Relaxed structures from a DFT study of V on Si's site at the threading edge (a-type) dislocation in SiC (P63mc)

They can include metastable forms and reference structures, such as a clean host or a free molecule. Learned potentials proposed many of the starting structures, and made any amorphous part.

The defect in the dipole's cell (C240Si239V, charge -1, net moment 2 μB), relaxed in r2SCAN:
480
Lattice="13.9724 -16.1839 0.0157 16.7774 16.1839 -0.0009 0 0 10.0766" pbc="T T T"
Si 19.752 -5.747 0.016
Si 22.872 -5.73 0.017
Si 3.002 -3.273 0.005
Si 8.901 -3.329 0.008
Si 11.852 -3.198 0.007
Si 18.037 -3.054 0.01
Si 24.551 -3.039 0.02
Si 9.948 -0.523 0.006
Si 12.967 -0.447 0.006
Si 16.03 -0.393 0.012
Si 26.485 -0.399 0.021
Si 4.051 2.107 0.009
Si 7.655 2.098 0.022
Si 13.731 13.083 -0.001
Si 21.3 -2.909 0.053
Si 4.801 -0.776 0.076
Si 7.108 -0.802 0.11
Si 19.179 -0.272 0.092
Si 23.321 -0.283 0.083
C 5.953 -3.475 1.848
C 22.64 2.548 1.84
C 19.741 2.58 1.832
C 14.847 -13.967 1.898
C 13.5 -11.274 1.896
C 16.631 -11.317 1.907
C 10.438 -11.24 1.887
C 9.005 -8.583 1.881
C 12.041 -8.601 1.891
C 15.117 -8.591 1.9
C 18.23 -8.576 1.906
C 21.332 -8.544 1.91
C 7.483 -6.007 1.875
C 10.504 -5.957 1.886
C 13.529 -5.905 1.895
C 16.613 -5.852 1.9
C 19.741 -5.752 1.915
C 22.884 -5.741 1.912
C 8.903 -3.36 1.884
C 3.016 -3.268 1.886
C 11.849 -3.222 1.896
C 14.88 -3.17 1.898
C 18.005 -3.07 1.905
C 24.581 -3.059 1.911
C 21.301 -2.953 1.923
C 7.286 -0.757 1.937
C 4.67 -0.688 1.925
C 1.831 -0.496 1.875
C 10.031 -0.543 1.885
C 12.972 -0.458 1.891
C 15.987 -0.402 1.898
C 26.524 -0.407 1.906
C 29.585 -0.444 1.899
C 23.434 -0.238 1.938
C 4.112 2.093 1.895
C 7.515 2.058 1.904
C 10.787 2.215 1.894
C 13.894 2.294 1.885
C 25.513 2.334 1.879
C 28.52 2.255 1.891
C 16.878 2.38 1.866
C 5.824 4.811 1.893
C 8.983 4.886 1.901
C 12.11 4.975 1.891
C 15.168 5.031 1.882
C 18.161 5.107 1.87
C 21.186 5.141 1.874
C 24.211 5.052 1.873
C 10.468 7.677 1.894
C 13.563 7.7 1.887
C 16.611 7.717 1.88
C 19.649 7.693 1.876
C 22.725 7.653 1.875
C 21.196 10.215 1.873
C 18.172 10.329 1.881
C 12.045 10.396 1.89
C 15.132 10.378 1.885
C 16.809 13.03 1.886
C 13.749 13.065 1.889
C 19.038 -0.198 1.953
Si 13.209 -14.861 2.525
Si 11.923 -12.16 2.523
Si 15.02 -12.186 2.522
Si 10.504 -9.486 2.522
Si 13.567 -9.494 2.524
Si 16.671 -9.498 2.525
Si 19.791 -9.51 2.525
Si 9.002 -6.854 2.522
Si 5.945 -6.819 2.52
Si 12.03 -6.835 2.524
Si 15.093 -6.788 2.525
Si 18.211 -6.722 2.527
Si 21.32 -6.673 2.529
Si 4.444 -4.252 2.514
Si 7.451 -4.293 2.515
Si 10.419 -4.208 2.521
Si 13.409 -4.119 2.524
Si 16.505 -4.04 2.525
Si 26.106 -3.989 2.534
Si 19.722 -3.856 2.528
Si 22.893 -3.864 2.534
Si 5.97 -1.777 2.51
Si 8.722 -1.614 2.521
Si 3.184 -1.508 2.532
Si 11.571 -1.437 2.52
Si 14.564 -1.379 2.517
Si 17.678 -1.274 2.513
Si 24.841 -1.269 2.535
Si 27.984 -1.341 2.53
Si 5.725 0.965 2.468
Si 9.297 1.182 2.505
Si 2.371 1.252 2.504
Si 12.452 1.318 2.513
Si 15.493 1.379 2.51
Si 26.923 1.362 2.523
Si 18.438 1.505 2.487
Si 23.947 1.469 2.511
Si 21.18 1.724 2.539
Si 4.214 3.91 2.499
Si 7.427 3.895 2.5
Si 10.601 4.02 2.51
Si 13.691 4.086 2.513
Si 16.714 4.146 2.507
Si 25.659 4.085 2.517
Si 22.675 4.244 2.517
Si 19.689 4.274 2.512
Si 8.93 6.726 2.515
Si 12.035 6.781 2.516
Si 15.102 6.807 2.515
Si 18.129 6.838 2.515
Si 21.181 6.847 2.518
Si 24.24 6.774 2.518
Si 19.661 9.413 2.518
Si 10.463 9.511 2.516
Si 13.576 9.49 2.517
Si 16.633 9.471 2.518
Si 18.259 12.078 2.52
Si 15.242 12.151 2.518
Si 17.054 14.805 2.515
V 21.346 -0.83 2.73
C 5.953 -1.865 4.327
C 21.163 1.7 4.323
C 13.259 -14.866 4.425
C 11.944 -12.168 4.419
C 15.037 -12.189 4.423
C 10.509 -9.497 4.413
C 13.573 -9.501 4.42
C 16.675 -9.5 4.428
C 19.792 -9.524 4.435
C 9.002 -6.867 4.405
C 5.942 -6.828 4.4
C 12.026 -6.848 4.415
C 15.086 -6.797 4.425
C 18.208 -6.726 4.435
C 21.321 -6.688 4.439
C 4.438 -4.28 4.386
C 7.452 -4.324 4.391
C 10.413 -4.234 4.405
C 13.386 -4.135 4.419
C 16.483 -4.052 4.431
C 26.147 -4.009 4.436
C 19.711 -3.85 4.447
C 8.748 -1.691 4.401
C 3.227 -1.529 4.407
C 11.526 -1.465 4.415
C 14.504 -1.405 4.415
C 28.045 -1.357 4.426
C 17.58 -1.314 4.407
C 24.944 -1.304 4.427
C 5.663 1.049 4.414
C 9.268 1.179 4.422
C 2.409 1.256 4.415
C 12.394 1.306 4.418
C 26.977 1.35 4.418
C 15.425 1.367 4.413
C 23.992 1.436 4.407
C 18.341 1.539 4.394
C 4.216 3.92 4.41
C 7.416 3.868 4.414
C 10.585 4.007 4.415
C 13.668 4.071 4.413
C 16.687 4.141 4.407
C 25.67 4.069 4.413
C 22.681 4.226 4.396
C 19.671 4.264 4.393
C 8.924 6.709 4.419
C 12.031 6.767 4.416
C 15.097 6.797 4.41
C 18.123 6.83 4.4
C 21.178 6.838 4.396
C 24.24 6.767 4.403
C 19.659 9.402 4.397
C 10.478 9.486 4.422
C 13.589 9.478 4.415
C 16.641 9.463 4.406
C 15.273 12.139 4.41
C 18.279 12.067 4.4
C 17.107 14.788 4.411
C 22.96 -3.936 4.451
C 21.839 -1.213 4.485
Si 14.874 -13.974 5.046
Si 10.443 -11.259 5.042
Si 13.51 -11.284 5.042
Si 16.635 -11.319 5.039
Si 9.002 -8.599 5.041
Si 12.041 -8.614 5.043
Si 15.117 -8.598 5.043
Si 18.234 -8.577 5.045
Si 21.332 -8.548 5.047
Si 7.478 -6.029 5.041
Si 10.496 -5.977 5.043
Si 13.518 -5.917 5.043
Si 16.606 -5.858 5.046
Si 22.899 -5.756 5.05
Si 19.753 -5.739 5.046
Si 5.949 -3.521 5.045
Si 8.892 -3.417 5.047
Si 3.041 -3.284 5.034
Si 11.821 -3.241 5.042
Si 14.851 -3.183 5.043
Si 4.784 -0.705 5.001
Si 12.904 -0.472 5.047
Si 15.894 -0.399 5.046
Si 26.577 -0.42 5.044
Si 23.472 -0.318 5.023
Si 7.505 2.018 5.038
Si 4.109 2.107 5.021
Si 10.759 2.209 5.038
Si 28.548 2.239 5.046
Si 13.852 2.28 5.041
Si 25.525 2.294 5.046
Si 16.823 2.382 5.048
Si 19.75 2.524 5.023
Si 22.62 2.469 5.021
Si 5.821 4.804 5.03
Si 8.973 4.867 5.027
Si 12.098 4.963 5.033
Si 15.153 5.021 5.036
Si 24.208 5.029 5.039
Si 18.157 5.092 5.035
Si 21.184 5.11 5.026
Si 22.72 7.636 5.037
Si 10.469 7.665 5.033
Si 13.564 7.691 5.035
Si 16.613 7.708 5.035
Si 19.65 7.679 5.035
Si 21.194 10.199 5.038
Si 18.182 10.321 5.034
Si 12.059 10.386 5.036
Si 15.145 10.371 5.036
Si 16.841 13.021 5.035
Si 13.785 13.059 5.034
Si 17.993 -3.08 5.051
Si 24.624 -3.07 5.052
Si 21.401 -2.943 5.062
Si 7.26 -1.012 5.094
Si 9.961 -0.56 5.063
Si 1.906 -0.505 5.055
Si 29.643 -0.454 5.052
Si 18.776 -0.12 5.058
C 14.865 -13.968 6.94
C 13.505 -11.271 6.932
C 16.629 -11.311 6.935
C 10.443 -11.243 6.928
C 9.008 -8.573 6.921
C 12.041 -8.594 6.929
C 15.116 -8.589 6.936
C 18.234 -8.582 6.944
C 21.334 -8.551 6.947
C 7.484 -5.996 6.915
C 10.495 -5.943 6.924
C 13.521 -5.898 6.933
C 16.612 -5.853 6.943
C 19.748 -5.75 6.948
C 5.95 -3.498 6.906
C 3.036 -3.28 6.903
C 8.868 -3.347 6.914
C 11.815 -3.217 6.926
C 14.86 -3.167 6.934
C 18 -3.076 6.947
C 5.128 -0.785 6.874
C 6.769 -0.807 6.888
C 2.031 -0.51 6.937
C 9.807 -0.547 6.94
C 12.874 -0.466 6.933
C 29.673 -0.45 6.94
C 15.916 -0.414 6.93
C 26.595 -0.416 6.936
C 18.952 -0.317 6.884
C 23.553 -0.33 6.916
C 4.108 2.112 6.925
C 7.59 2.089 6.935
C 10.802 2.229 6.934
C 28.543 2.249 6.935
C 13.884 2.291 6.932
C 25.525 2.307 6.931
C 16.875 2.357 6.93
C 19.752 2.571 6.89
C 22.638 2.551 6.888
C 5.832 4.794 6.931
C 8.999 4.899 6.923
C 12.115 4.984 6.926
C 15.17 5.029 6.923
C 18.163 5.115 6.912
C 24.213 5.063 6.916
C 21.185 5.174 6.895
C 10.47 7.682 6.93
C 13.567 7.704 6.926
C 16.614 7.725 6.918
C 19.647 7.71 6.91
C 22.725 7.673 6.913
C 21.194 10.224 6.911
C 18.178 10.338 6.914
C 12.049 10.399 6.931
C 15.142 10.386 6.924
C 16.841 13.033 6.919
C 13.771 13.068 6.925
C 22.877 -5.738 6.953
C 24.588 -3.06 6.953
C 21.3 -2.885 6.97
Si 4.574 -2.494 7.545
Si 20.125 0.888 7.549
Si 21.202 3.477 7.542
Si 16.52 -13.113 7.568
Si 13.355 -13.05 7.566
Si 11.992 -10.367 7.563
Si 15.083 -10.391 7.564
Si 18.229 -10.434 7.566
Si 8.968 -10.31 7.562
Si 7.49 -7.712 7.561
Si 10.523 -7.7 7.563
Si 13.568 -7.69 7.563
Si 16.662 -7.673 7.566
Si 19.776 -7.613 7.568
Si 22.876 -7.584 7.572
Si 5.954 -5.182 7.562
Si 8.962 -5.093 7.566
Si 11.968 -5.003 7.562
Si 15.024 -4.967 7.564
Si 18.134 -4.891 7.567
Si 24.48 -4.858 7.573
Si 21.306 -4.777 7.58
Si 7.338 -2.544 7.568
Si 10.246 -2.329 7.563
Si 13.259 -2.257 7.561
Si 16.334 -2.204 7.564
Si 26.242 -2.188 7.571
Si 19.519 -2.08 7.565
Si 23.061 -2.071 7.585
Si 3.752 0.339 7.565
Si 8.089 0.337 7.585
Si 0.554 0.445 7.559
Si 11.238 0.452 7.568
Si 14.301 0.511 7.568
Si 25.153 0.541 7.573
Si 28.2 0.48 7.57
Si 17.307 0.592 7.575
Si 22.341 0.853 7.551
Si 5.841 2.926 7.568
Si 9.131 3.093 7.557
Si 12.287 3.192 7.56
Si 27.074 3.175 7.566
Si 15.33 3.253 7.564
Si 24.135 3.329 7.554
Si 18.265 3.382 7.553
Si 7.391 5.774 7.553
Si 10.525 5.863 7.554
Si 13.62 5.918 7.556
Si 16.648 5.972 7.556
Si 19.663 5.992 7.555
Si 22.718 5.957 7.557
Si 21.188 8.51 7.557
Si 12.019 8.601 7.556
Si 15.097 8.614 7.556
Si 18.142 8.593 7.555
Si 19.724 11.159 7.555
Si 13.627 11.29 7.555
Si 16.698 11.264 7.554
Si 18.416 13.901 7.554
Si 15.37 13.961 7.554
C 8.96 -10.3 9.443
C 7.493 -7.693 9.44
C 5.959 -5.15 9.433
C 8.979 -5.075 9.448
C 4.518 -2.479 9.427
C 7.396 -2.503 9.435
C 3.563 0.367 9.434
C 8.285 0.375 9.442
C 11.346 0.474 9.45
C 20.412 0.885 9.437
C 22.042 0.867 9.437
C 27.042 3.193 9.449
C 15.372 3.271 9.446
C 24.108 3.339 9.421
C 18.3 3.39 9.417
C 21.205 3.53 9.407
C 16.659 5.979 9.44
C 19.666 6.013 9.433
C 22.723 5.979 9.433
C 21.194 8.525 9.438
C 15.095 8.622 9.448
C 18.138 8.602 9.442
C 19.711 11.166 9.444
C 16.682 11.274 9.448
C 18.368 13.913 9.445
C 15.325 13.969 9.449
C 14.431 -15.725 9.459
C 16.494 -13.104 9.471
C 13.322 -13.037 9.461
C 11.982 -10.356 9.455
C 15.075 -10.383 9.465
C 18.23 -10.437 9.473
C 10.526 -7.689 9.45
C 13.571 -7.678 9.46
C 16.666 -7.667 9.467
C 19.774 -7.609 9.474
C 22.876 -7.584 9.476
C 11.984 -4.985 9.457
C 15.041 -4.952 9.462
C 18.145 -4.88 9.47
C 24.466 -4.853 9.474
C 21.304 -4.783 9.479
C 10.296 -2.304 9.453
C 13.308 -2.239 9.458
C 16.381 -2.187 9.464
C 26.196 -2.181 9.471
C 19.564 -2.062 9.485
C 23.004 -2.075 9.494
C 14.395 0.528 9.456
C 28.122 0.492 9.462
C 17.457 0.6 9.457
C 25.028 0.562 9.465
C 5.847 2.883 9.465
C 9.164 3.107 9.464
C 12.327 3.208 9.456
C 7.393 5.772 9.46
C 10.536 5.872 9.459
C 13.633 5.929 9.451
C 12.018 8.608 9.455
C 13.61 11.297 9.452
Si 14.814 -13.963 10.085
Si 13.485 -11.264 10.083
Si 16.613 -11.306 10.086
Si 10.423 -11.234 10.08
Si 9.001 -8.567 10.079
Si 12.038 -8.587 10.081
Si 15.114 -8.581 10.083
Si 18.235 -8.576 10.085
Si 21.334 -8.542 10.088
Si 7.484 -5.975 10.08
Si 10.504 -5.935 10.081
Si 13.534 -5.885 10.082
Si 16.625 -5.839 10.083
Si 5.95 -3.435 10.063
Si 14.898 -3.148 10.083
Si 1.898 -0.498 10.068
Si 29.586 -0.44 10.089
Si 10.858 2.242 10.079
Si 13.945 2.306 10.076
Si 25.467 2.321 10.079
Si 28.489 2.257 10.083
Si 16.945 2.372 10.068
Si 22.582 2.546 10.063
Si 19.823 2.565 10.057
Si 5.833 4.793 10.07
Si 9.015 4.913 10.077
Si 12.136 4.997 10.075
Si 15.192 5.042 10.073
Si 18.189 5.116 10.071
Si 24.194 5.06 10.074
Si 21.19 5.19 10.08
Si 10.475 7.693 10.074
Si 13.57 7.716 10.073
Si 16.618 7.729 10.074
Si 19.651 7.722 10.076
Si 22.728 7.682 10.077
Si 21.198 10.243 10.077
Si 18.167 10.342 10.076
Si 12.035 10.413 10.074
Si 15.128 10.395 10.074
Si 16.802 13.045 10.076

The defect in the dipole's cell (C240Si239V, charge -1, net moment 2 μB), relaxed in r2SCAN:
480
Lattice="13.9724 -16.1839 0.0157 16.7774 16.1839 -0.0009 0 0 10.0766" pbc="T T T"
Si 19.752 -5.741 0.014
Si 3.009 -3.27 0.005
Si 8.91 -3.33 0.009
Si 11.863 -3.197 0.008
Si 14.913 -3.141 0.008
Si 18.051 -3.046 0.012
Si 9.96 -0.525 0.007
Si 26.484 -0.409 0.015
Si 23.316 -0.295 0.029
Si 4.047 2.11 0.01
Si 7.655 2.096 0.022
Si 16.808 13.045 0
Si 4.81 -0.772 0.076
Si 7.118 -0.803 0.111
Si 19.182 -0.249 0.084
C 16.844 2.41 1.838
C 19.708 2.617 1.821
C 14.836 -13.967 1.901
C 10.42 -11.255 1.892
C 13.49 -11.277 1.9
C 16.625 -11.312 1.909
C 8.998 -8.594 1.884
C 12.037 -8.607 1.894
C 15.117 -8.589 1.903
C 18.234 -8.566 1.909
C 21.333 -8.542 1.911
C 7.486 -6.008 1.877
C 10.507 -5.963 1.888
C 13.534 -5.904 1.897
C 16.623 -5.843 1.904
C 22.895 -5.756 1.907
C 19.762 -5.729 1.916
C 5.96 -3.472 1.85
C 8.913 -3.366 1.884
C 3.022 -3.263 1.887
C 11.86 -3.225 1.896
C 14.898 -3.163 1.901
C 18.034 -3.056 1.906
C 24.605 -3.078 1.907
C 21.375 -2.936 1.905
C 7.302 -0.764 1.935
C 4.678 -0.681 1.926
C 1.831 -0.493 1.876
C 10.042 -0.547 1.886
C 12.984 -0.457 1.89
C 15.997 -0.383 1.889
C 26.506 -0.416 1.906
C 29.578 -0.445 1.9
C 23.379 -0.317 1.923
C 18.99 -0.125 1.94
C 4.101 2.099 1.896
C 7.506 2.057 1.903
C 10.782 2.213 1.891
C 28.501 2.248 1.895
C 13.886 2.299 1.877
C 25.47 2.299 1.887
C 22.584 2.496 1.858
C 5.819 4.814 1.894
C 8.979 4.885 1.9
C 12.104 4.974 1.888
C 15.155 5.041 1.875
C 24.191 5.03 1.878
C 18.144 5.125 1.866
C 21.178 5.144 1.877
C 10.469 7.672 1.892
C 13.561 7.701 1.885
C 16.606 7.726 1.878
C 19.649 7.698 1.877
C 22.724 7.652 1.877
C 21.201 10.218 1.874
C 18.175 10.334 1.882
C 12.052 10.388 1.889
C 15.134 10.381 1.884
C 16.814 13.033 1.887
C 13.757 13.063 1.888
Si 13.198 -14.861 2.529
Si 11.912 -12.163 2.527
Si 15.013 -12.184 2.525
Si 10.497 -9.493 2.526
Si 13.564 -9.494 2.528
Si 16.67 -9.492 2.528
Si 19.789 -9.509 2.527
Si 9.003 -6.859 2.524
Si 5.949 -6.817 2.522
Si 12.034 -6.836 2.526
Si 15.1 -6.782 2.528
Si 18.215 -6.71 2.532
Si 21.323 -6.679 2.535
Si 7.459 -4.293 2.516
Si 4.451 -4.248 2.515
Si 10.43 -4.211 2.523
Si 13.424 -4.113 2.527
Si 16.523 -4.024 2.536
Si 26.131 -4.006 2.535
Si 22.962 -3.934 2.548
Si 5.981 -1.771 2.511
Si 8.737 -1.621 2.521
Si 3.19 -1.502 2.533
Si 11.587 -1.437 2.522
Si 14.586 -1.369 2.527
Si 24.875 -1.305 2.548
Si 27.984 -1.347 2.534
Si 5.71 0.978 2.471
Si 9.296 1.175 2.505
Si 2.364 1.256 2.506
Si 12.454 1.317 2.512
Si 15.488 1.389 2.511
Si 23.903 1.445 2.543
Si 26.905 1.355 2.531
Si 18.381 1.573 2.501
Si 4.208 3.915 2.501
Si 7.423 3.894 2.5
Si 10.598 4.016 2.509
Si 13.687 4.085 2.51
Si 25.638 4.069 2.525
Si 16.695 4.159 2.506
Si 22.652 4.237 2.529
Si 19.662 4.312 2.522
Si 8.929 6.721 2.516
Si 12.036 6.775 2.515
Si 15.099 6.81 2.513
Si 18.122 6.85 2.517
Si 24.231 6.765 2.523
Si 21.18 6.853 2.523
Si 19.664 9.418 2.52
Si 10.478 9.493 2.519
Si 13.584 9.485 2.516
Si 16.636 9.475 2.518
Si 18.266 12.082 2.521
Si 15.252 12.15 2.518
Si 17.055 14.806 2.517
Si 19.713 -3.847 2.55
Si 17.676 -1.259 2.558
Si 21.088 1.852 2.637
Si 21.797 -1.229 2.667
C 5.962 -1.858 4.328
C 18.318 1.601 4.341
C 13.247 -14.866 4.428
C 11.935 -12.172 4.423
C 15.031 -12.188 4.425
C 10.505 -9.504 4.417
C 13.572 -9.502 4.423
C 16.676 -9.495 4.43
C 19.792 -9.523 4.436
C 9.005 -6.872 4.407
C 12.032 -6.85 4.418
C 5.946 -6.826 4.402
C 15.095 -6.792 4.428
C 18.219 -6.718 4.438
C 21.327 -6.69 4.441
C 4.445 -4.275 4.388
C 7.46 -4.324 4.392
C 10.424 -4.239 4.406
C 13.4 -4.131 4.422
C 16.503 -4.041 4.437
C 26.155 -4.013 4.436
C 8.764 -1.699 4.401
C 3.234 -1.523 4.408
C 11.545 -1.464 4.417
C 14.538 -1.387 4.42
C 28.039 -1.357 4.428
C 17.612 -1.279 4.406
C 24.929 -1.308 4.431
C 5.648 1.057 4.415
C 9.266 1.174 4.422
C 2.401 1.26 4.417
C 12.395 1.306 4.416
C 26.956 1.344 4.424
C 15.425 1.369 4.406
C 23.951 1.419 4.419
C 21.093 1.657 4.381
C 4.211 3.924 4.412
C 7.413 3.866 4.415
C 10.582 4.004 4.413
C 13.664 4.072 4.409
C 25.655 4.056 4.419
C 16.673 4.158 4.402
C 22.66 4.21 4.405
C 19.659 4.3 4.398
C 8.924 6.707 4.419
C 12.032 6.764 4.414
C 15.093 6.805 4.407
C 18.118 6.847 4.4
C 21.179 6.846 4.399
C 24.234 6.757 4.408
C 19.663 9.409 4.398
C 10.485 9.478 4.423
C 13.592 9.479 4.414
C 16.643 9.471 4.405
C 15.278 12.142 4.411
C 18.285 12.073 4.401
C 17.107 14.792 4.412
C 22.975 -3.954 4.455
C 19.732 -3.835 4.454
C 21.784 -1.206 4.454
V 19.421 -0.177 4.683
Si 14.868 -13.972 5.048
Si 10.433 -11.265 5.047
Si 13.505 -11.283 5.046
Si 16.633 -11.315 5.041
Si 8.998 -8.604 5.045
Si 12.04 -8.615 5.045
Si 15.118 -8.593 5.046
Si 18.236 -8.572 5.048
Si 21.333 -8.552 5.049
Si 7.482 -6.028 5.042
Si 10.502 -5.979 5.045
Si 13.526 -5.911 5.045
Si 5.957 -3.517 5.046
Si 8.904 -3.421 5.049
Si 3.048 -3.278 5.034
Si 11.834 -3.24 5.043
Si 14.869 -3.164 5.043
Si 4.795 -0.696 5.001
Si 12.935 -0.474 5.043
Si 15.999 -0.411 5.031
Si 26.569 -0.425 5.05
Si 23.432 -0.34 5.037
Si 7.505 2.015 5.039
Si 4.103 2.112 5.022
Si 10.764 2.204 5.036
Si 28.536 2.238 5.05
Si 13.863 2.273 5.035
Si 16.835 2.376 5.032
Si 19.681 2.55 5.031
Si 22.568 2.452 5.039
Si 5.82 4.804 5.031
Si 8.973 4.861 5.027
Si 12.099 4.957 5.031
Si 15.148 5.025 5.031
Si 24.191 5.018 5.045
Si 18.139 5.106 5.034
Si 21.17 5.12 5.033
Si 22.718 7.639 5.041
Si 10.472 7.656 5.034
Si 13.564 7.69 5.034
Si 16.608 7.715 5.034
Si 19.647 7.685 5.036
Si 21.198 10.203 5.039
Si 18.185 10.325 5.035
Si 12.065 10.38 5.037
Si 15.149 10.373 5.036
Si 16.847 13.024 5.036
Si 13.791 13.057 5.036
Si 16.616 -5.843 5.05
Si 22.908 -5.772 5.056
Si 19.761 -5.73 5.051
Si 24.633 -3.084 5.057
Si 17.998 -3.01 5.06
Si 21.413 -2.942 5.078
Si 7.279 -1.023 5.098
Si 9.978 -0.564 5.062
Si 1.91 -0.502 5.056
Si 29.642 -0.453 5.054
Si 25.499 2.283 5.053
C 14.858 -13.968 6.942
C 10.433 -11.25 6.933
C 13.499 -11.273 6.936
C 16.625 -11.309 6.937
C 9.005 -8.578 6.924
C 12.039 -8.598 6.933
C 15.116 -8.588 6.939
C 18.235 -8.579 6.946
C 21.334 -8.552 6.948
C 7.487 -5.996 6.917
C 10.498 -5.946 6.926
C 13.525 -5.899 6.936
C 16.618 -5.851 6.947
C 5.956 -3.497 6.907
C 3.041 -3.276 6.904
C 8.876 -3.349 6.915
C 11.823 -3.219 6.928
C 14.87 -3.166 6.936
C 5.134 -0.782 6.875
C 6.778 -0.807 6.888
C 2.031 -0.508 6.939
C 9.817 -0.549 6.94
C 12.887 -0.466 6.931
C 29.669 -0.451 6.942
C 15.933 -0.417 6.923
C 26.586 -0.422 6.94
C 18.972 -0.343 6.878
C 23.534 -0.341 6.918
C 4.103 2.114 6.926
C 7.589 2.088 6.936
C 10.803 2.226 6.932
C 28.532 2.245 6.939
C 13.884 2.289 6.924
C 16.877 2.349 6.919
C 25.508 2.297 6.937
C 22.624 2.546 6.898
C 19.741 2.578 6.896
C 5.83 4.794 6.932
C 8.997 4.897 6.923
C 12.113 4.982 6.923
C 15.166 5.031 6.918
C 18.156 5.121 6.912
C 24.204 5.056 6.922
C 21.18 5.177 6.9
C 10.471 7.678 6.929
C 13.567 7.704 6.924
C 16.612 7.73 6.917
C 19.646 7.714 6.911
C 22.724 7.673 6.916
C 21.197 10.226 6.912
C 18.181 10.341 6.915
C 12.053 10.396 6.931
C 15.144 10.388 6.923
C 16.844 13.035 6.92
C 13.775 13.067 6.926
C 19.755 -5.746 6.951
C 22.883 -5.745 6.957
C 18.009 -3.076 6.957
C 24.596 -3.067 6.954
C 21.322 -2.891 6.975
Si 4.582 -2.491 7.546
Si 17.38 0.546 7.519
Si 22.312 0.847 7.549
Si 20.101 0.867 7.525
Si 15.336 3.244 7.549
Si 18.25 3.379 7.547
Si 21.184 3.477 7.543
Si 13.347 -13.051 7.569
Si 16.517 -13.111 7.57
Si 11.985 -10.37 7.566
Si 15.079 -10.39 7.566
Si 18.228 -10.431 7.568
Si 8.959 -10.314 7.566
Si 7.489 -7.711 7.563
Si 10.522 -7.702 7.565
Si 13.568 -7.688 7.566
Si 16.663 -7.668 7.567
Si 19.778 -7.609 7.569
Si 5.958 -5.181 7.563
Si 8.967 -5.094 7.567
Si 11.974 -5.002 7.563
Si 15.03 -4.96 7.565
Si 18.138 -4.879 7.566
Si 24.486 -4.868 7.57
Si 21.313 -4.773 7.576
Si 7.347 -2.545 7.569
Si 10.256 -2.33 7.564
Si 13.272 -2.255 7.56
Si 16.348 -2.193 7.56
Si 26.246 -2.195 7.569
Si 23.061 -2.087 7.573
Si 19.502 -2.027 7.559
Si 3.756 0.341 7.566
Si 8.099 0.336 7.585
Si 0.553 0.445 7.56
Si 11.253 0.449 7.566
Si 14.33 0.506 7.555
Si 25.135 0.529 7.569
Si 28.195 0.476 7.571
Si 5.841 2.926 7.569
Si 9.134 3.089 7.556
Si 12.293 3.187 7.554
Si 27.061 3.169 7.569
Si 24.118 3.323 7.56
Si 7.391 5.772 7.553
Si 10.526 5.857 7.552
Si 13.619 5.913 7.552
Si 16.641 5.973 7.553
Si 19.655 5.994 7.555
Si 22.71 5.958 7.561
Si 21.187 8.513 7.558
Si 8.906 8.592 7.556
Si 12.021 8.595 7.554
Si 15.096 8.614 7.554
Si 18.14 8.595 7.554
Si 19.728 11.162 7.555
Si 13.631 11.286 7.555
Si 16.702 11.265 7.554
Si 18.422 13.903 7.555
Si 15.375 13.959 7.554
C 8.95 -10.307 9.448
C 7.493 -7.694 9.443
C 5.963 -5.149 9.435
C 8.983 -5.077 9.45
C 4.524 -2.477 9.429
C 7.403 -2.504 9.435
C 3.565 0.368 9.435
C 8.292 0.374 9.442
C 11.355 0.473 9.449
C 14.406 0.53 9.448
C 17.471 0.604 9.441
C 20.414 0.902 9.44
C 22.036 0.861 9.439
C 15.367 3.276 9.43
C 24.09 3.328 9.434
C 18.293 3.399 9.413
C 21.201 3.538 9.409
C 13.628 5.931 9.446
C 16.652 5.986 9.437
C 19.661 6.018 9.434
C 22.718 5.98 9.438
C 21.193 8.528 9.44
C 15.093 8.624 9.447
C 18.137 8.606 9.442
C 19.714 11.169 9.445
C 16.685 11.276 9.448
C 18.372 13.915 9.446
C 15.328 13.968 9.45
C 14.428 -15.727 9.461
C 16.486 -13.103 9.473
C 13.311 -13.041 9.464
C 11.971 -10.362 9.459
C 15.068 -10.384 9.468
C 18.226 -10.434 9.475
C 10.523 -7.694 9.453
C 13.568 -7.68 9.463
C 16.666 -7.665 9.47
C 19.776 -7.605 9.476
C 22.877 -7.586 9.476
C 11.988 -4.987 9.459
C 15.046 -4.951 9.464
C 18.153 -4.877 9.471
C 24.472 -4.86 9.472
C 21.313 -4.78 9.483
C 10.304 -2.306 9.453
C 13.318 -2.24 9.459
C 16.397 -2.185 9.466
C 26.201 -2.188 9.47
C 19.587 -2.062 9.501
C 23.016 -2.087 9.481
C 25.014 0.544 9.471
C 28.114 0.486 9.465
C 5.842 2.884 9.466
C 9.162 3.107 9.464
C 12.326 3.208 9.452
C 27.025 3.182 9.456
C 7.39 5.773 9.461
C 10.533 5.871 9.457
C 12.017 8.606 9.453
C 13.613 11.296 9.451
Si 16.937 2.371 10.047
Si 19.813 2.574 10.045
Si 14.807 -13.963 10.087
Si 13.478 -11.265 10.086
Si 16.608 -11.304 10.088
Si 10.412 -11.24 10.084
Si 8.997 -8.571 10.082
Si 12.035 -8.589 10.084
Si 15.113 -8.578 10.085
Si 18.233 -8.571 10.086
Si 21.333 -8.543 10.088
Si 7.487 -5.974 10.081
Si 10.508 -5.937 10.083
Si 13.538 -5.883 10.084
Si 16.629 -5.833 10.085
Si 22.878 -5.739 10.085
Si 5.957 -3.433 10.065
Si 24.563 -3.052 10.086
Si 21.305 -2.908 10.077
Si 1.901 -0.497 10.069
Si 12.983 -0.446 10.081
Si 16.049 -0.382 10.081
Si 29.585 -0.442 10.089
Si 10.862 2.239 10.077
Si 13.948 2.304 10.068
Si 25.448 2.31 10.083
Si 28.479 2.253 10.086
Si 22.556 2.537 10.063
Si 5.83 4.794 10.071
Si 9.013 4.911 10.077
Si 12.134 4.993 10.072
Si 15.187 5.041 10.066
Si 18.179 5.12 10.067
Si 24.182 5.054 10.077
Si 21.182 5.195 10.081
Si 10.476 7.687 10.072
Si 13.57 7.712 10.071
Si 16.616 7.731 10.072
Si 19.649 7.725 10.077
Si 22.727 7.684 10.079
Si 21.201 10.246 10.078
Si 18.171 10.344 10.076
Si 12.042 10.405 10.072
Si 15.132 10.393 10.074
Si 13.739 13.077 10.074
